MgF2 (110), reaction Mg* + 2 F* + NMe3(g) → Mg vacancy + MgF2(NMe3)(g) at a top Mg atom (originally bonded to 5 F), 1.58 nm² surface cell by rev-vdW-DF2//r²SCAN+rVV10 (remark: not checked against measurements) -> overall reaction energy per atom removed 4.19 eV
SiH2I2* → SiHI2* + H* step on a CoSi(100) slab with Co/Si termination and 3.2 Me-amd per nm² already adsorbed, 1.56 nm² cell, Me-amd: N,N'-dimethylacetamidinate by harmonic transition-state theory on RPBE//rev-vdW-DF2 (remark: the layer rearranges into a lower form than its reference; the layer has a lower arrangement that the search missed; the barrier may be too low, as DFT didn't follow the whole path) -> log10 of the reverse rate constant in s⁻¹ at 300 °C, per site at unit coverages -1.7
Sr/Hf co-doped zinc-blende AlN (8.33% Sr and 8.33% Hf, as fractions of cation sites), zero pressure, one Al40Sr4Hf4N48 SQS by r²SCAN+rVV10 -> average Bader charge per Al atom 2.48 e, average Bader charge per Hf atom 2.30 e, average Bader charge per Sr atom 1.41 e, average Bader charge per N atom -2.38 e
silicon-rich hydrogenated amorphous silicon nitride (SiN:H) with 13% H (modelled as Si52N56H16), one H2 molecule, at one cell's lowest site, centred 2.18 Å from the nearest atom of the undisturbed glass, closest contact H to H 2.05 Å by PBE0-D3(BJ) on r²SCAN+rVV10 geometries (remark: not checked against measurements; the glass is a bond-switching model) -> E(host + dissolved gas) − E(host) − E(free gas) -0.15 eV
clean Ni(111) single-crystal surface, ordered monolayer of the thiol C12H10S (R-SH → RS* + ½ H2, R = biphenyl-4-yl), molecules packed at 4.81 per nm², 2 to a cell by rev-vdW-DF2 (remark: this kind of calculation missed its lab check; such changes were mostly too negative) -> work function change upon coating -2.03 eV
Mn-doped Si3Ge (P-4m2, 2.08% of Si sites substituted, 7.5×10²⁰ cm⁻³), ordered alloy, charge-neutral dopants repeated periodically, Si_2Ge_2-coordinated site, cell at the pristine-host r2SCAN lattice, site symmetry mm2 (C2v), spin-orbit omitted by DFT (r2SCAN) (remark: not checked against measurements; another form is close in energy, and other methods may prefer it; its carriers are neither clearly free nor bound; the valence band edge is ill-defined) -> calculated centre of gravity of the majority-spin impurity band in the band gap above the top of the valence band 0.27 eV, calculated in-gap impurity band minimum above the VBM (majority spin) 0.01 eV, calculated energy from the top of the valence band to the top of the majority-spin impurity band within the bandgap 0.64 eV, occupied fraction of the impurity-derived majority-spin gap states 33 %, fraction of the majority-spin in-gap impurity band localized on Mn 23 %, projection of the spin-up (majority) in-gap impurity band onto the atoms adjacent to Mn 27 %
Ru/o-Hf0.5Zr0.5O2/Ru stack in short circuit ((111)-oriented Pca2_1 film, (0001)-oriented metal), 6-cation-plane ordered-alloy film, hcp Ru electrodes strained to the film's in-plane lattice, abrupt monodomain model, P referenced to cubic fluorite, top electrode's interfacial plane replaced by Mo, polarization directed toward the top interface by LDA on r²SCAN+rVV10 geometries (remark: the same calculation in HSE06 missed its lab check) -> electron Schottky barrier height with polarization pointing away from the interface 1.45 eV, conduction-band offset from the electrode Fermi level (P toward the interface) 1.05 eV, hole barrier Φ_h at the interface with negative bound polarization charge 2.52 eV, hole barrier height for polarization directed toward the interface 2.92 eV
normal Ge-O bond close to the Ge(001)/GeO2 interface, 1.4 Å into the amorphous GeO2 from interface 1, total charge 0, reaction: among the atoms of Ge-O + H2O, a step that breaks Ge-O and O-H and forms Ge-O and O-H by HISS (remark: one path at one site in one model; a more direct path may be much lower; more than one step, with one saddle converged; not checked against measurements) -> energy at the top of the minimum-energy path relative to the unreacted neutral site and isolated H2O 0.68 eV
oxidative addition reaction Ni(CO)3 + H2S → NiH(SH)(CO)3 in the gas phase by ωB97M-V//ωB97X-D3(BJ) (remark: this method missed its lab check on transition metals' reaction enthalpies; a species has a lower, rearranged form) -> reaction enthalpy ΔH_r (298 K) 43.1 kJ mol⁻¹, molar Gibbs energy change on reaction at 100 °C and a pressure of 1 bar 94.5 kJ mol⁻¹, molar Gibbs energy change on reaction at 200 °C and a pressure of 1 bar 108.5 kJ mol⁻¹, molar Gibbs energy change on reaction at 300 °C and a pressure of 1 bar 122.3 kJ mol⁻¹, molar Gibbs energy change on reaction at 400 °C and a pressure of 1 bar 136.0 kJ mol⁻¹
otherwise H-covered Si(111), band of the Si-H stretch of SiH bonded to three Si (one mode per cell) at the reacting site after the step Si2H6(g) → Si2H5* + H* (at two neighbouring top atoms (bare Si and bare Si)), 1.2 nm² cell by rev-vdW-DF2 (remark: the product may have lower forms) -> harmonic vibrational frequency 2067 cm^-1
β-Si3N4(10-10) surface terminated with 4.5 NH2 and 4.5 NH per nm², band of the N-H stretch of hydrogen-bonded NH2 bonded to Hf and Si (one mode per cell) at the reacting site after the step N-H* + HfCl4 → N-HfCl3* + HCl, cell area 1.3 nm² by rev-vdW-DF2 (remark: not checked against measurements; the product may have lower forms) -> I_IR per cell (E ⊥ surface) 0.2 km/mol
amorphous InGaZnO_x (In/Ga/Zn molar ratio 2/1/3), Zn atom (bonded to 4 O and 1 H; to 4 O without the defect; 1.89 Å from the defect) at an O vacancy holding one H (charge +1; as H on metal; the missing O was bonded to 1 Ga and 2 Zn; nearest metals Ga at 1.8 Å, Zn at 1.9 Å, Zn at 2.1 Å, Zn at 2.9 Å and Ga at 3.3 Å) by LAK on r²SCAN geometries (remark: such values missed their lab check; a learned potential made the glass) -> ⁶⁷Zn NMR quadrupolar coupling parameter C_Q -18.2 MHz